{"compound": "Sc3Pd2 intermetallic", "space_group": "P4/mmm", "method": "r2SCAN meta-GGA", "electrons per atom (filled shells, Sc 3d)": 1.8, "band centre from the Fermi level (filled shells, Sc 3d) [eV]": -1.84, "electrons per atom (filled shells, Pd 4d)": 9.3, "band centre from the Fermi level (filled shells, Pd 4d) [eV]": -3.70}